At the r²SCAN level, an O atom (bonded to 1 Ga and 2 Zn; 3.55 Å from the defect) at interstitial H (charge +1; as a hydroxyl; nearest metals Ga at 2.3 Å, Zn at 2.6 Å, In at 2.6 Å, Zn at 3.1 Å and Zn at 3.4 Å) in low-density a-InGaZnO4 (ρ = 5.24 g/cm³) (remark: not checked against measurements; a learned potential made the glass; without the cell's charged background, about 0.2 eV higher per unit of positive charge; with the core hole its sign may differ) shows an initial-state contribution to the O 1s binding energy shift from the average over O atoms in the defect-free film of -0.27 eV and an O 1s BE shift (initial state only, same atom, defective minus pristine) of 0.28 eV.